ZnTiWP3O12 [R3c] by r2SCAN+U → electron DOS effective mass 17 mₑ, N_c at 300 K 1.7e+21 cm^-3, energy offset of the next same-spin conduction band 0.00 eV, separation between the spin-up and spin-down conduction band minima 0.19 eV, effective mass of holes 5.9 mₑ, valence-band density-of-states effective mass 6.4 mₑ